Simulation summary

GFN1-xTB (tight binding) gives BP (space group P-6m2) (-3% uniaxial strain along [1-100], other dimensions held) a total energy per atom referenced to zero strain of 19.39 meV/atom and a uniaxial stress (tension positive) of -13.38 GPa.
vdW-DF3-opt2 gives monoclinic ordered Si0.25Ge0.75S (space group Cm, #8) an atomic volume of 23 A^3/atom.
HSE06 predicts that trigonal Ni2LuCaAs2 (space group P-3m1, #164) has a DOS near E_F (about ±0.2 eV) of 0.196 states/eV per atom.
PBEsol predicts that cubic PbLiNa2 (space group F-43m, #216) has a density of 4.348 g/cm³, an avg. NN distance r_NN of 3.184 Å, a length of lattice vector a of 7.352 Å and a mean distance d_avg of the 8 nearest atoms from the Li site of 3.184 Å.